Simulation summary

6-layer stack of BN in Ab Ca Ab Ca Ab Bc stacking, atomic planes listed from the bottom, A/B/C for anions and a/b/c for cations; HSE06 on r2SCAN+rVV10 geometries (remark: not checked against measurements); atom-averaged electrostatic potential of layer 2 minus that of layer 1 (counting from the bottom): -86.8 mV; atom-averaged electrostatic potential of layer 3 minus that of layer 2 (counting from the bottom): 111.9 mV; atom-averaged electrostatic potential of layer 4 minus that of layer 3 (counting from the bottom): -111.1 mV; atom-averaged electrostatic potential of layer 5 minus that of layer 4 (counting from the bottom): 112.8 mV; atom-averaged electrostatic potential of layer 6 minus that of layer 5 (counting from the bottom): 91.1 mV